DFT results

compound  symmetry  system  functional  result
RbBiO3 (rubidium bismuth oxide)  Fd-3m  ion: O, by: vacancy, directions: 3  r2SCAN (on a learned potential's structures, which DFT didn't relax again where its forces were small, with any size correction from that potential's own relaxations)  3D O vacancy migration barrier 0.75 eV
Sr2PtO3 (strontium platinum oxide)  Imm2  -  hybrid DFT (HSE06)  computed band gap E_g 2.41 eV
CuGeP14  P-1  (01-1) face  DFT (r2SCAN)  VBM depth below vacuum 5.35 eV
NbSi  Cmcm  (111) surface  DFT (r2SCAN)  surface formation energy 1.40 J m⁻²